Computed values

Calculations on the reaction Hf(CH3O)(MeCp)2* → Hf(CH3O)(MeCp)* + (MeCp)* on Hf/N-terminated HfN(100) with harmonic transition-state theory on rev-vdW-DF2 (remark: this method missed its lab check on barriers; only an estimate, as no saddle converged) yield a log10 k_f(200 °C) in s⁻¹ of 11.5, a log10 k_f(300 °C) in s⁻¹ of 11.8, a log10 k_f(400 °C) in s⁻¹ of 12.1 and a log10 k_b (s⁻¹ per site, unit coverages) at 300 °C of 4.8.
With harmonic transition-state theory on RPBE//rev-vdW-DF2, we obtain for the reaction cyclo[CH2CH2CH2CHCHCH]* → chd* + H* on Pt(111) (chd: 1,3-cyclohexadiene) a log10 k_f(200 °C) in s⁻¹ of 4.0, a log10 k_f(300 °C) in s⁻¹ of 5.6, a log10 k_f(400 °C) in s⁻¹ of 6.8 and a log10 k_b (s⁻¹ per site, unit coverages) at 300 °C of 4.9.
Calculations on C on O's site with added F near the interface of amorphous SiO2 on amorphous InGaZnO4 (1.7 Å into the amorphous InGaZnO4 from interface 1) with HISS (remark: one site in one model; shallow levels aren't counted; the passivant doesn't stay bonded at the defect; includes a wider rearrangement of the stack) yield a preferred charge state for a Fermi level at the valence band top of amorphous InGaZnO4 of 5 e and an equilibrium defect charge in the n-type limit, E_F = E_C of amorphous InGaZnO4 of -1 e.
Calculations on an O atom (bonded to 1 In and 3 Zn; 3.00 Å from the defect) at an O vacancy holding one H (charge +1; as H on metal; the missing O was bonded to 4 Zn; nearest metals Zn at 1.9 Å, Zn at 1.9 Å, Zn at 2.0 Å, Zn at 2.5 Å and Zn at 3.5 Å) in amorphous In-Zn mixed oxide with a molar In-to-Zn ratio of 1:2 with LAK on r2SCAN geometries (remark: such values missed their lab check; a learned potential made the glass; the sign means little, as η is near 1) yield a C_Q (e²qQ/h) of ¹⁷O of -1.20 MHz.
Calculations on the third transition state in the aqueous oxidation of the Si-H bond of SiH(NH2)2-H (a cluster model of hydrogen-rich nitride or polysilazane) by H2O2 (3 further explicit waters, etchant at 1 mol/L, multistep oxidation; at this point: Si-O forms and H transfer) with ωB97M-V/SMD//B3LYP-D4 yield a Wiberg bond index of the Si–H bond to the leaving group of 0.83, a q_IAO(central Si) of 1.26 e, an IAO partial charge of the leaving hydrogen atom of -0.24 e and a Wiberg index for the partially formed Si-O bond of 0.08.
Calculations on an O atom (bonded to 3 In and 1 Ga; 2.64 Å from the defect) at an O vacancy holding one H (charge +1; as H on metal; the missing O was bonded to 3 In and 1 Ga; nearest metals Ga at 1.8 Å, In at 2.2 Å, In at 2.5 Å, In at 2.8 Å and In at 3.6 Å) in amorphous In-Ga-Zn-O (In:Ga:Zn = 10:1:1) with LAK on r2SCAN geometries (remark: such values missed their lab check; a learned potential made the glass; the structure isn't a minimum in HSE06) yield a C_Q (e²qQ/h) of ¹⁷O of -1.78 MHz.
Calculations on a gold-for-niobium substitution in niobium trialuminide (NbAl3) (I4/mmm, tetragonal) with r²SCAN (remark: not checked against measurements) yield a heat of solution of gold (references: bulk Au and bulk Nb) of 2.22 eV.
With r²SCAN, we obtain for an O atom (bonded to 4 In; 3.16 Å from the defect) at an O vacancy holding one H (charge +1; as H on metal; the missing O was bonded to 2 In and 1 Ga; nearest metals In at 1.9 Å, In at 2.1 Å, Ga at 2.7 Å, Ga at 3.1 Å and Ga at 3.4 Å) in amorphous In-Ga-Zn-O (In:Ga:Zn = 3:2:1) (remark: such values missed their lab check; a learned potential made the glass) a C_Q (e²qQ/h) of ¹⁷O of 1.34 MHz and a η (EFG) of 0.86.
With optB88-vdW//rev-vdW-DF2, we obtain for the splitting of surface-bound SiH3N(CH3)2 into adsorbed SiH2N(CH3)2 and one hydrogen adatom on the silicon-terminated (112) face of tetragonal MoSi2 precovered with 8.1 chlorine atoms per square nanometer (in-plane cell area 1.24 nm²) (remark: the same calculation in rev-vdW-DF2 missed its lab check on clean surfaces' barriers; the layer has a lower arrangement that the search missed; the saddle has no imaginary mode on a rigid slab; the surface itself rearranges; may include a further rebuilding of the surface) an E_TS relative to the gas-phase reactant of 0.78 eV.
With r2SCAN on HSE06 geometries, we obtain for a manganese-for-gallium substitution neighboring a zinc-for-gallium substitution in wurtzite gallium nitride (charge +1, spin 1, about Cs symmetry, nucleus: Ga with 4 N at 1.93 to 2.03 Å, 3.2 Å from the atom with the most spin) (remark: the isotropic part lacks core polarization; in a test radical the isotropic part was over 25% off the all-electron value) a ⁶⁹Ga isotropic hyperfine coupling of 24.9 MHz and an anisotropic part (A∥ − a_iso)/2 of the ⁶⁹Ga hyperfine interaction of 1.77 MHz.
With DD-PBE0 on HSE06 geometries, we obtain for a chromium-for-indium substitution in cubic indium oxide (charge +2, spin 1/2, on the In site with 6 O at a mean 2.19 Å, about C2 symmetry, nucleus: Cr with 6 O at 1.73 to 2.24 Å, part of the defect and with the most spin) (remark: not checked against measurements) a ⁵³Cr quadrupole coupling constant of -9.28 MHz.
With r2SCAN+rVV10, we obtain for the reaction AsH2C(CH3)3(g) → AsHC(CH3)3* + H* (dissociative adsorption; AsHC(CH3)3 goes to the Ge atom and H to the Sn atom) at neighbouring atoms of two dimers in one row (bare Ge and bare Sn) on clean germanium (001) surface with a 2×1 reconstruction (A = 2.56 nm² per surface cell) an As–Ge distance for the bond formed in the reaction, in the product of 2.46 angstrom and a H–Sn distance for the bond formed in the reaction, in the product of 1.72 angstrom.
Calculations on an O atom (bonded to 1 In, 1 Ga and 1 Zn; 3.18 Å from the defect) at an O vacancy with one H 4.2 Å away (charge -1; as H on metal; the missing O was bonded to 2 In, 1 Ga and 1 Zn; the metals nearest to the vacant site are In at 1.6 Å, In at 2.0 Å, Zn at 2.2 Å, Ga at 3.3 Å and Ga at 3.4 Å) in InGaZnO4 with an amorphous structure with r²SCAN (remark: such values missed their lab check; a learned potential made the glass; metals trap two of the electrons, and in HSE06 such forms are almost never as stable as charge +1) yield a C_Q (e²qQ/h) of ¹⁷O of 5.74 MHz and a η (EFG) of 0.29.
With harmonic transition-state theory on RPBE//rev-vdW-DF2, we obtain for the reaction Rh(acac)(cod)* → Rh(acac)* + cod* on Rh(211) precovered with 7.9 O per nm² (1.78 nm² cell, acac: acetylacetonate, cod: 1,5-cyclooctadiene) (remark: the surface itself rearranges; DFT didn't follow the whole path; may be too fast, as any rise to the separated fragments isn't counted; the reactant is unbound in this method, so this means little) a log10 k_f(200 °C) in s⁻¹ of -1.2, a log10 k_f(300 °C) in s⁻¹ of 1.5 and a log10 k_f(400 °C) in s⁻¹ of 3.3.
Calculations on an oxygen-for-phosphorus substitution neighboring a silicon-for-gallium substitution in zinc-blende gallium phosphide (charge -1, spin 1/2, about C1 symmetry, nucleus: P with 4 Ga at 2.35 to 2.57 Å, 2.57 Å from the atom with the most spin) with PBEsol on HSE06 geometries (remark: this charge is never the stable one) yield a Voronoi spin population of the atom of 0.035 electrons.
With ωB97M-V/SMD//B3LYP-D4, we obtain for Si–O bond cleavage by H2O in the titanium silicate cluster SiF3-OTi(OH)3 in aqueous solution (associative mechanism, in pure water, 3 extra water molecules treated explicitly) (remark: this method missed its lab check; includes the metal's uptake of water; the metal may hold too few waters; forms with a further bridge, which can be much lower, were left out) a ΔG_RC relative to isolated reactants (T = 25 °C) of -5.1 kJ/mol, a Gibbs free energy of the first transition state (Si-O bond formation and H transfer) relative to the separated reactants at 25 °C of 26.4 kJ/mol, a Gibbs energy change from the separated reactants to the first intermediate (adduct) at 25 °C of -12.9 kJ/mol, a TS2 free energy referenced to the free reactants (H-transfer step, T = 25 °C) of 34.2 kJ/mol, a Gibbs free energy change from the separated reactants to the second intermediate, an adduct, at 25 °C of 14.0 kJ/mol and a Gibbs free energy of the product complex relative to the separated reactants at 25 °C of -5.4 kJ/mol.
Calculations on an O atom (bonded to 2 In and 2 Zn at 1.96 to 2.18 Å) in amorphous In-Zn mixed oxide with a molar In-to-Zn ratio of 1:3 (no defects, quench #6) with HSE06 on r2SCAN geometries (remark: such values missed their lab check; a learned potential made the glass) yield a C_Q (e²qQ/h) of ¹⁷O of 1.24 MHz.
Calculations on Be on Al's site next to Y on Al's site in wurtzite AlN (P63mc) (charge 0, spin 1/2, about C1 symmetry, nucleus: Al with 4 N at 1.85 to 1.92 Å, 1.92 Å from the atom with the most spin) with DD-PBE0 on HSE06 geometries (remark: the isotropic part lacks core polarization) yield a ²⁷Al isotropic hyperfine coupling constant of -23.2 MHz and a ²⁷Al dipolar hyperfine coupling b (A_∥ = a_iso + 2b) of 0.60 MHz.
With ωB97X-D3(BJ), we obtain for the transition state for the gas-phase protolysis reaction GeHF3 + HF → GeF4 + H2 (singlet reaction channel) a magnitude of ν_imag of 1228 cm^-1, a r(Ge–H) for the extra bond linking the two reactants of 1.86 angstrom, a bond order (Mayer) of the additional Ge···H bonding interaction between the reactants of 0.19 and a net Hirshfeld charge on the first reactant moiety of 0.04 e.
Calculations on an O atom (neighbours Ga at 1.90 Å (which has 4 O), Ga at 1.93 Å (4 O), Zn at 2.04 Å (4 O), In at 2.33 Å (5 O); 3.16 Å from the defect) at an O vacancy (charge 0; the missing O was bonded to 2 In and 2 Zn; nearest metals In at 1.5 Å, Zn at 1.8 Å, Zn at 2.2 Å, Ga at 3.0 Å and In at 3.1 Å) in amorphous In-Ga-Zn-O (In:Ga:Zn = 1:1:4) with r²SCAN (remark: such values missed their lab check; a learned potential made the glass) yield a C_Q (e²qQ/h) of ¹⁷O of -2.79 MHz and a η (EFG) of 0.84.
With PBEsol ΔSCF on r2SCAN+rVV10 geometries, we obtain for a C atom (bonded to 2 H and 2 C; one of 3 alike) of intact adsorbed Y(EtCp)3 on (101)-oriented α-cristobalite SiO2 with a single-silanol surface concentration of 4.9 × 10¹⁴ cm⁻² (at a coverage of 0.61/nm²) (remark: not checked against measurements) a core-level C 1s binding-energy shift (relative to C bonded to 2 H and 2 C in gaseous Y(EtCp)3) of -0.48 eV.
Calculations on P on Au's site at the 1/2⟨110⟩ 60° dislocation in Au (Fm-3m) (Burgers vector 1/2⟨110⟩, line along ⟨110⟩, glide plane (111), one defect per 8.7 Å of line) with PBEsol yield a shortest interatomic distance to P at the core of 2.49 angstrom, a net charge of P at the dislocation core from Löwdin population analysis of -0.59 e, a separation between the most favourable binding site and the centre of the dislocation core of 3.4 angstrom and a percentage excess in Voronoi volume at its preferred site in the pristine core of -1.3 %.
Calculations on a single Zn adatom on monolayer 1T-ZrS2 with rev-vdW-DF2 (remark: the same calculation in r2SCAN+rVV10 missed its lab check on barriers) yield an E_a for hopping along the fast-diffusion direction of 0.052 eV.
Calculations on an O atom (bonded to 3 Ga; 2.63 Å from the defect) at interstitial H (charge -1; as H on metal; nearest metals Ga at 1.5 Å, Ga at 2.5 Å, Ga at 2.8 Å, Ga at 3.0 Å and Ga at 3.2 Å) in amorphous Ga2O3 with r²SCAN (remark: not checked against measurements; a learned potential made the glass; usually not the lowest form at this charge; includes a lasting rearrangement of the glass; without the cell's charged background, about 0.2 eV higher per unit of positive charge; with the core hole its sign may differ) yield an initial-state contribution to the O 1s binding energy shift from the average over O atoms in the defect-free film of 0.17 eV and an initial-state contribution to the O 1s binding energy shift, referenced to the same atom with no defect present of -0.52 eV.